| crystal | symmetry | system | method | remark | result |
|---|---|---|---|---|---|
| Ca₂NiN₂ | I4/mmm | +3.6% shear strain between [001] and [110] | HSEsol | - | magnetic moment 0.0 μB/atom |
| ReTe₂ | P6̄m2 | - | PBEsol | - | theoretical band gap 0.0 eV |
| PdGeSi | P4/nmm | - | LDA | - | density of states within about 0.2 eV of the Fermi level 0.335 states/eV per atom |
| LaAu₅ | F4̄3m | - | vdW-DF-C09 | without LO-TO splitting | highest zone-center phonon 253 cm-1 |
| IrSi | P21/c | - | r²SCAN+D3(BJ) | - | density of states within about 0.2 eV of the Fermi level 0.091 states/eV per atom |
| Sn₃SiS₄Se₄ | P2/m | - | rev-vdW-DF2 | - | volume 24 Å³/atom |
| ZrTiPt₁₀P₂ | I4/mmm | - | PBEsol | - | volume 15 Å³/atom |
| Ta₈NiC₄S₈ | R3̄m | -0.5% biaxial strain in the (0001) plane | PBEsol | - | density of states within about 0.4 eV of the Fermi level 0.341 states/eV per atom; spin polarisation near the Fermi level -5.45 %; largest spin moment on one atom 0.383 μB; energy relative to the unstrained cell 0.754 meV/atom; mean in-plane stress, positive in tension -1.216 GPa |
| Sc2CuC2 | C2/m | - | AM05 | doubtful: it includes the strain energy of another functional's geometry | formation energy -0.1 eV/atom |
| Rh4NiCu5 | P3m1 | - | r²SCAN+rVV10 | - | density of states within about 0.2 eV of the Fermi level 0.827 states/eV per atom; spin polarisation near the Fermi level -17.25 %; largest spin moment on one atom 0.827 μB |
| body-centered cubic SF₆ | - | - | HSE06+D3 | - | mean distance to the nearest neighbour 1.563 Å; shortest distance from F to its first shell of neighbours 1.563 Å; longest distance from F to its first shell of neighbours 1.563 Å |
| MnAl₆Sn₂ | P6̄2m | - | HSE06 | doubtful | lowest optical phonon at the zone centre (negative if imaginary) 60.07 cm⁻¹ |